Calculated properties

ZrTa3Ga2(110) surface in Fmm2, #42, 8.9 Å slab by AM05 => N(E) within ~0.2 eV of E_F 0.808 states/eV per atom
BaIn3Bi(100) surface in I4mm, #107, 7.3 Å slab by DFT (PBEsol) (remark: doubtful: the cells may differ in a second way, such as a distortion that only some of them made, so their differences needn't come from the stated change) => N(E) within ~0.2 eV of E_F 0.527 states/eV per atom
IrCo2(11-20) surface in P-6m2, #187, 5.2 Å slab by r2SCAN meta-GGA (remark: not the ground state) => N(E) within ~0.2 eV of E_F 0.894 states/eV per atom, degree of spin polarisation around E_F -53.64 %, highest spin magnetic moment among all atomic sites 2.215 Bohr magnetons
TiMnIrZn, (110) film, ~8 Å thick, outermost Ti replaced by Ta by r2SCAN meta-GGA => N(E) within ~0.2 eV of E_F 0.640 states/eV per atom, degree of spin polarisation around E_F -7.90 %, highest spin magnetic moment among all atomic sites 3.759 Bohr magnetons
Co3AuSn2(10-10) surface in P-3m1, #164, 14.9 Å slab by r2SCAN+rVV10 => N(E) within ~0.2 eV of E_F 0.534 states/eV per atom, degree of spin polarisation around E_F -36.64 %, highest spin magnetic moment among all atomic sites 1.975 Bohr magnetons
CaSn4Se6(010) surface in Cmm2, #35, 8.8 Å slab by HSE06 hybrid DFT (remark: doubtful) => N(E) within ~0.2 eV of E_F 0.330 states/eV per atom
FeGa2Al6 in P-62m, (10-10) surface, 12.1 Å film by r2SCAN+SOC => N(E) within ~0.2 eV of E_F 0.295 states/eV per atom, highest spin magnetic moment among all atomic sites 1.314 Bohr magnetons, maximum absolute site-resolved orbital moment m_orb 0.022 Bohr magnetons
ScHfCo2(110) surface in P4/mmm, #123, 8.8 Å slab by DFT-LDA => N(E) within ~0.2 eV of E_F 0.761 states/eV per atom, highest spin magnetic moment among all atomic sites 0.002 Bohr magnetons
CaSc4Ni5(110) surface in P4/mmm, #123, 6.7 Å slab by DFT (PBEsol) => N(E) within ~0.2 eV of E_F 0.672 states/eV per atom
LaAu2ZnGa(100) surface in I-4m2, #119, 4.3 Å slab by HSE06 hybrid DFT => N(E) within ~0.2 eV of E_F 1.047 states/eV per atom
Sc2RuNi(110) surface in Fm-3m, #225, 6.7 Å slab by r2SCAN meta-GGA => N(E) within ~0.2 eV of E_F 0.641 states/eV per atom
Fe2NiB(100) surface in Pnma, #62, 7.9 Å slab by r2SCAN meta-GGA => N(E) within ~0.2 eV of E_F 0.597 states/eV per atom, degree of spin polarisation around E_F -39.23 %, highest spin magnetic moment among all atomic sites 2.955 Bohr magnetons
Hf2PtAu(001) surface in P21/m, #11, 12.6 Å slab by HSE06 hybrid DFT => N(E) within ~0.2 eV of E_F 0.373 states/eV per atom
ordered Zr0.25Ti0.75Se2 in R-3m, #166, sheet, number of layers: 1 by r2SCAN+rVV10 => N(E) within ~0.2 eV of E_F 0.155 states/eV per atom
Co4Ga3Ge(110) surface in P4/mmm, #123, 6.0 Å slab by r2SCAN meta-GGA => N(E) within ~0.2 eV of E_F 0.562 states/eV per atom, degree of spin polarisation around E_F -11.01 %, highest spin magnetic moment among all atomic sites 0.917 Bohr magnetons
Sc4PtNi3(11-20) surface in R-3m, #166, 6.7 Å slab by r2SCAN meta-GGA (remark: doubtful) => N(E) within ~0.2 eV of E_F 0.743 states/eV per atom
Pt2NiCuAl6 in P3m1, (11-20) surface, 4.1 Å film by r2SCAN meta-GGA (remark: doubtful) => N(E) within ~0.2 eV of E_F 0.431 states/eV per atom
HfAuCuIn(110) surface in F-43m, #216, 6.9 Å slab by DFT (PBEsol) => N(E) within ~0.2 eV of E_F 0.714 states/eV per atom
PtFeO2, (11-20) film, ≈8-Å-thick layer with the outermost Fe substituted by Ni, indices in the ordered crystal's lattice basis by vdW-DF2 => N(E) within ~0.2 eV of E_F 0.825 states/eV per atom, degree of spin polarisation around E_F -39.01 %, highest spin magnetic moment among all atomic sites 1.246 Bohr magnetons
BaRh2In(10-10) surface in P63/mmc, #194, 8.0 Å slab by optB88-vdW => N(E) within ~0.2 eV of E_F 0.943 states/eV per atom
Nb2MoNi(110) surface in P4/mmm, #123, 4.5 Å slab by HISS => N(E) within ~0.2 eV of E_F 0.561 states/eV per atom
Ti3W3Al2 in R32, #155 by HSE06 hybrid DFT => N(E) within ~0.2 eV of E_F 0.683 states/eV per atom
CaNiIn2(001) surface in Cmcm, #63, 15.0 Å slab by r2SCAN+rVV10 => N(E) within ~0.2 eV of E_F 0.590 states/eV per atom
MgTi2C(11-20) surface in R3m, #160, 7.7 Å slab by DFT-LDA => N(E) within ~0.2 eV of E_F 0.920 states/eV per atom
TiCoSi4 in R-3m, (11-20) surface, 7.2 Å film by DFT (PBEsol) => N(E) within ~0.2 eV of E_F 0.680 states/eV per atom
YScIr in Pnma, (001) surface, 17.1 Å film by vdW-DF-C09 => N(E) within ~0.2 eV of E_F 0.939 states/eV per atom
TaNi7As2 in I4/mmm, #139 by SOGGA => N(E) within ~0.2 eV of E_F 0.746 states/eV per atom
Ti3TaCoAl5(110) surface in P4mm, #99, 4.0 Å slab by r2SCAN meta-GGA => N(E) within ~0.2 eV of E_F 0.406 states/eV per atom, degree of spin polarisation around E_F -14.25 %, highest spin magnetic moment among all atomic sites 1.317 Bohr magnetons
TiV3C2P2(11-20) surface in P3m1, #156, 7.6 Å slab by DFT-LDA => N(E) within ~0.2 eV of E_F 0.679 states/eV per atom
BaLaAu4(100) surface in I-4m2, #119, 6.3 Å slab by HISS (remark: doubtful) => N(E) within ~0.2 eV of E_F 0.452 states/eV per atom
HfPdCu(110) surface in I4mm, #107, 11.9 Å slab by DFT (PBEsol) => N(E) within ~0.2 eV of E_F 0.530 states/eV per atom
SrPdP in P63/mmc by TM => N(E) within ~0.2 eV of E_F 0.553 states/eV per atom